| Compound | Space group | Case | Method | Calculated smallest direct gap [eV] |
|---|---|---|---|---|
| trigonal Al4Se3S | No. 156 | cell parameters taken from Ga4Se3S | PBE+D3(BJ) | 1.828 |